## cubic BN (F-43m) with Si on 3.12% of the B sites (2.7×10²¹ cm⁻³), periodic array of neutral dopants, at the undoped r2SCAN lattice, no spin-orbit coupling
r²SCAN results
remark: not checked against measurements
band velocity relative to the undoped band's (corrected for the array's band folding, at the Fermi surface): 0.99
spectral weight kept by the unfolded band (at the Fermi surface): 94 %
share of the band on Si (at the Fermi surface): 10 %
share of the band on the replaced atom before doping (at the Fermi surface): 1.9 %

## GaP (F-43m) with Si on 6.25% of the Ga sites (1.5×10²¹ cm⁻³), periodic array of neutral dopants, at the undoped r2SCAN lattice, no spin-orbit coupling
HSE06 on r2SCAN geometries results
remark: not checked against measurements
band velocity relative to the undoped band's (corrected for the array's band folding, at the Fermi surface): 1
spectral weight kept by the unfolded band (at the Fermi surface): 89 %
share of the band on Si (at the Fermi surface): 6.8 %
share of the band on the replaced atom before doping (at the Fermi surface): 3.8 %

## Mg-doped InSb (F-43m, 4.5×10²⁰ cm⁻³, 3.12% of In sites substituted), ordered neutral dopants, r2SCAN+rVV10 lattice parameters of the pristine host, spin-orbit coupling neglected
TASK on r2SCAN geometries results
remark: not checked against measurements
band velocity relative to the undoped band's (corrected for the array's band folding, at the Fermi surface): 0.97
spectral weight kept by the unfolded band (at the Fermi surface): 99 %
share of the band on Mg (at the Fermi surface): 0.2 %
share of the band on the replaced atom before doping (at the Fermi surface): 0.6 %

## magnesium-doped 4H-SiC (P6_3mc) with [Mg_Si] = 7.6×10²⁰ cm⁻³ (1.56% of that sublattice), ordered array of neutral impurities on quasi-cubic (k) sites, 4 nearest-neighbor C, pure host's r2SCAN lattice, local symmetry 3m, spin-orbit coupling neglected
LAK on r2SCAN geometries results
remark: not checked against measurements; another form is close in energy, and other methods may prefer it
band velocity relative to the undoped band's (corrected for the array's band folding, valence band, at the level that one hole per dopant would reach): 0.87
spectral weight kept by the unfolded band (valence band, at the level that one hole per dopant would reach): 70 %
share of the band on Mg (valence band, at the level that one hole per dopant would reach): 1.0 %
share of the band on the replaced atom before doping (valence band, at the level that one hole per dopant would reach): 0.4 %

## hydrogen-doped P6₃mc ZnO with 1.39% substitution on the oxygen sublattice (5.9×10²⁰ dopant atoms/cm³), periodic dopants in charge state q = 0, undoped lattice parameters from r2SCAN, w/o SOC
LAK on r2SCAN geometries results
remark: not checked against measurements
band velocity relative to the undoped band's (corrected for the array's band folding, at the Fermi surface): 0.93
spectral weight kept by the unfolded band (at the Fermi surface): 93 %
share of the band on H (at the Fermi surface): 0.5 %
share of the band on the replaced atom before doping (at the Fermi surface): 0.7 %

## Si (Fd-3m) with Be on 1.56% of the Si sites (7.7×10²⁰ cm⁻³), periodic array of neutral dopants, at the undoped r2SCAN lattice, no spin-orbit coupling
r²SCAN results
remark: not checked against measurements
band velocity relative to the undoped band's (corrected for the array's band folding, at the Fermi surface): 0.97
spectral weight kept by the unfolded band (at the Fermi surface): 72 %
share of the band on Be (at the Fermi surface): 7.8 %
share of the band on the replaced atom before doping (at the Fermi surface): 1.6 %

## β-Ga2O3 (C2/m) with P on 1.67% of the Ga sites (6.3×10²⁰ cm⁻³), periodic array of neutral dopants, site beside 4 O, at the undoped r2SCAN lattice, site symmetry m, no spin-orbit coupling
TASK on r2SCAN geometries results
remark: not checked against measurements
band velocity relative to the undoped band's (corrected for the array's band folding, at the Fermi surface): 1
spectral weight kept by the unfolded band (at the Fermi surface): 98 %
share of the band on P (at the Fermi surface): 0.4 %
share of the band on the replaced atom before doping (at the Fermi surface): 0.8 %

## GaP (F-43m) with C on 3.12% of the P sites (7.7×10²⁰ cm⁻³), periodic array of neutral dopants, at the undoped r2SCAN lattice, no spin-orbit coupling
TASK on r2SCAN geometries results
remark: not checked against measurements
band velocity relative to the undoped band's (corrected for the array's band folding, at the Fermi surface): 0.98
spectral weight kept by the unfolded band (at the Fermi surface): 98 %
share of the band on C (at the Fermi surface): 2.2 %
share of the band on the replaced atom before doping (at the Fermi surface): 2.3 %

## In2O3 (Ia-3) with Sb on 3.12% of the In sites (9.5×10²⁰ cm⁻³), periodic array of neutral dopants, site beside 6 O, at the undoped r2SCAN lattice, site symmetry -3, no spin-orbit coupling
TASK on r2SCAN geometries results
remark: not checked against measurements; another form is close in energy, and other methods may prefer it
band velocity relative to the undoped band's (corrected for the array's band folding, at the Fermi surface): 1
spectral weight kept by the unfolded band (at the Fermi surface): 77 %
share of the band on Sb (at the Fermi surface): 8.6 %
share of the band on the replaced atom before doping (at the Fermi surface): 1.7 %

## 2H-WSe2 (P63/mmc) with Cl on 1.56% of the Se sites (5.0×10²⁰ cm⁻³), bulk layered crystal, periodic array of neutral dopants, at the undoped r2SCAN+rVV10 lattice, no spin-orbit coupling
LAK on r2SCAN+rVV10 geometries results
remark: not checked against measurements; the mass is rough, as the band is strongly mixed
band velocity relative to the undoped band's (corrected for the array's band folding, at the Fermi surface): 0.93

## ZnTe (F-43m) with Br on 6.25% of the Te sites (1.1×10²¹ cm⁻³), periodic array of neutral dopants, at the undoped r2SCAN+rVV10 lattice, no spin-orbit coupling
LAK on r2SCAN geometries results
remark: not checked against measurements; the mass is rough, as the band is strongly mixed
band velocity relative to the undoped band's (corrected for the array's band folding, at the Fermi surface): 0.93

## C-doped InSb (F-43m, 4.5×10²⁰ cm⁻³, 3.12% of Sb sites substituted), ordered neutral dopants, r2SCAN+rVV10 lattice parameters of the pristine host, spin-orbit coupling neglected
r²SCAN results
remark: not checked against measurements
band velocity relative to the undoped band's (corrected for the array's band folding, at the Fermi surface): 0.96
spectral weight kept by the unfolded band (at the Fermi surface): 93 %
share of the band on C (at the Fermi surface): 0.8 %
share of the band on the replaced atom before doping (at the Fermi surface): 2.5 %

## SnO2 (P42/mnm) with I on 3.12% of the O sites (1.7×10²¹ cm⁻³), periodic array of neutral dopants, at the undoped r2SCAN lattice, site symmetry m, no spin-orbit coupling
LAK on r2SCAN geometries results
remark: not checked against measurements; the host is distorted throughout the cell; another form is close in energy, and other methods may prefer it
band velocity relative to the undoped band's (corrected for the array's band folding, at the Fermi surface): 0.93
spectral weight kept by the unfolded band (at the Fermi surface): 88 %
share of the band on I (at the Fermi surface): 3.1 %
share of the band on the replaced atom before doping (at the Fermi surface): 1.4 %

## BP (F-43m) with C on 3.12% of the B sites (1.3×10²¹ cm⁻³), periodic array of neutral dopants, at the undoped r2SCAN lattice, no spin-orbit coupling
TASK on r2SCAN geometries results
remark: not checked against measurements; the mass is rough, as the band is strongly mixed
band velocity relative to the undoped band's (corrected for the array's band folding, at the Fermi surface): 0.95

## Te-substituted 2H-MoSe2 (P63/mmc, 6.25% of the Se sublattice, 2.0×10²¹ dopants/cm³), layered bulk, neutral dopants in a periodic supercell, undoped r2SCAN+rVV10 lattice parameters, without SOC
HSE06 on r2SCAN+rVV10 geometries results
remark: not checked against measurements
band velocity relative to the undoped band's (corrected for the array's band folding, conduction band, at the level that one electron per dopant would reach): 1.01
spectral weight kept by the unfolded band (conduction band, at the level that one electron per dopant would reach): 97 %
share of the band on Te (conduction band, at the level that one electron per dopant would reach): 2.0 %
share of the band on the replaced atom before doping (conduction band, at the level that one electron per dopant would reach): 1.0 %

## F-43m phase of BAs with Se-for-As substitution at 3.12% of the As positions (doping level 1.1×10²¹ cm⁻³), periodic dopants in charge state q = 0, undoped lattice parameters from r2SCAN, w/o SOC
r²SCAN results
remark: not checked against measurements
band velocity relative to the undoped band's (corrected for the array's band folding, at the Fermi surface): 0.95
spectral weight kept by the unfolded band (at the Fermi surface): 86 %
share of the band on Se (at the Fermi surface): 7.2 %
share of the band on the replaced atom before doping (at the Fermi surface): 1.7 %